Computed values

compound  space group  functional  volume [Å³ per atom]
RbI₂Br₄  Fddd, No. 70  r2SCAN+rVV10  40.6